Simulation summary

Within DFT-PBEsol, the CoPdSi (100) surface (space group P4/nmm) (7.0 Å thin film) is found to have a DOS within ~0.2 eV of EF of 0.933 states/eV per atom.
Within DFT-r2SCAN, the YCo2BGe (100) surface (space group I4mm) (7.4 Å thin film) is found to have a DOS within ~0.2 eV of EF of 0.450 states/eV per atom.
Within HSE12s, the V5Cr (10-10) surface (space group P63/mmc) (8.5 Å thin film) is found to have a DOS within ~0.2 eV of EF of 0.769 states/eV per atom.
Within DFT-r2SCAN, FeCoNi2 (space group P-3m1) is found to have a DOS within ~0.2 eV of EF of 0.894 states/eV per atom, a mean Fermi speed of 3.339 10⁵ m/s, an electron spin polarization in an energy window around EF of -69.52 % and a maximum site-projected spin moment of 2.890 Bohr magnetons.
Within rMS-RPBEl, the (001) surface of In8Sn (space group I4/mmm) (10.0 Å film) (remark: doubtful) is found to have a DOS within ~0.2 eV of EF of 0.412 states/eV per atom.
the Sr4Mg3Ag (110) surface (space group P4/mmm) (14.3 Å thin film) was studied in r2SCAN+rVV10, where its DOS within ~0.2 eV of EF equals 0.838 states/eV per atom.
Within DFT-PBEsol, the (10-10) surface of NiAl5 (space group P-3m1) (7.3 Å film) is found to have a DOS within ~0.2 eV of EF of 0.484 states/eV per atom.
the MnPd4Cu4 (110) surface (space group I4/mmm) (11.1 Å thin film) was studied in DFT-r2SCAN, where its DOS within ~0.2 eV of EF equals 0.365 states/eV per atom, its electron spin polarization in an energy window around EF equals -11.84 % and its maximum site-projected spin moment equals 3.964 Bohr magnetons.
Ag2RhCl6 (space group R-3) was studied in DFT (LDA), where its DOS within ~0.2 eV of EF equals 1.116 states/eV per atom.
the Ba3In2Ge2 (100) surface (space group Immm) (11.2 Å thin film) was studied in r2SCAN+SOC, where its DOS within ~0.2 eV of EF equals 0.963 states/eV per atom.
UAl3 (space group Pm-3m) was studied in PBEsol+SOC (remark: not the ground state), where its DOS within ~0.2 eV of EF equals 1.602 states/eV per atom, its maximum site-projected spin moment equals 1.473 Bohr magnetons and its magnitude of the largest atomic orbital magnetic moment equals 1.548 Bohr magnetons.
Within DFT-r2SCAN, the MnIr4 (001) surface (space group I4/m) (3.8 Å thin film) (remark: not the ground state; doubtful) is found to have a DOS within ~0.2 eV of EF of 1.224 states/eV per atom and an electron spin polarization in an energy window around EF of 11.99 %.
The (100) surface of Mn2Zr2CGe2 (space group I4/mmm) (7.6 Å film) was studied in HSE03, where its DOS within ~0.2 eV of EF equals 0.452 states/eV per atom, its electron spin polarization in an energy window around EF equals -24.48 % and its maximum site-projected spin moment equals 3.981 Bohr magnetons.
the TiAl (10-11) surface (space group R-3m) (10.0 Å thin film) was studied in DFT (LDA), where its DOS within ~0.2 eV of EF equals 0.998 states/eV per atom.
A (0001)-cut slab of Li2NiO2 (roughly 10 Å in thickness, outermost Li sites occupied by Cu) was studied in DFT-r2SCAN, where its DOS within ~0.2 eV of EF equals 0.245 states/eV per atom, its electron spin polarization in an energy window around EF equals 73.00 % and its maximum site-projected spin moment equals 1.593 Bohr magnetons.
Within vdW-DF3-opt2, the WPtAu (001) surface (space group P4/nmm) (12.3 Å thin film) is found to have a DOS within ~0.2 eV of EF of 0.359 states/eV per atom.